DFT results

1. In3Al2GaS3Se3, sheet: r2SCAN (remark: doubtful: the cell and its end members may not have kept one structure) E$_{mix}$ (reference: InGaSSe and InAlSSe sheets of the same type) -3.306 meV per atom